DFT results

[r2SCAN+rVV10] restructured surface of fluorine-containing amorphous SiO2 following uptake of 1.4 HF per nm², 1.45 nm² surface cell (remark: a rebuilt layer, which a real surface needn't reach; from a provisional projection; one patch of a glass that a learned potential made): mean F-Si ICOHP (added F bonded to 1 Si) = -9.11 eV, mean F-Si bond order ICOBI (added F bonded to 1 Si) = 0.68